- Cl-for-O substitution in the TiN(001)/a-Ta2O5/TiN(001) stack (excess O: 5.2 nm⁻²), distance to the outermost electrode plane 2.2 Å, interface 1, neighbours: 1 Ta, 1 Ti, sheet density 8.6×10¹³ cm⁻²: HSE06 (remark: one site in one model) number of Bader electrons that the electrode gains from the defect 0.41, Bader charge of the Cl atom -0.62 e